Calculated properties

HSE06 gives chromium substituting for tungsten (CrW) (next to 6 Te) in trigonal W2Mo2STe7 (P3m1) (1-in-6 replacement) (remark: doubtful: it includes the strain energy of another functional's geometry) a substitution energy of 1.36 eV.